Formula	Space group	Theory	Remark	Energy relative to the Fmmm structure [meV/atom]
Cr2Fe	P-3m1	LDA (VWN)	doubtful: it includes the strain energy of another functional's geometry	48.90
YTaN<sub>2</sub>O	No. 154	MACE-MPA-0 (machine-learned potential)	-	-8.21
CaIr<sub>2</sub>In<sub>2</sub>	No. 11	LDA	doubtful: it includes the strain energy of another functional's geometry	40.48
LaTaN2O	P3221	HSEsol	doubtful: it includes the strain energy of another functional's geometry	-30.64